O-substituted N dangling bond (two Si neighbours) near the Si₂N₂O/Si(001) interface, at a depth of 4.6 Å in amorphous Si₂N₂O from interface 1; HSE06 (remark: one site in one model; not checked against measurements); reaction energy for passivation exchanging atoms with gas-phase O₂ and N₂, Fermi level at mid-gap of Si, exothermic negative -4.09 eV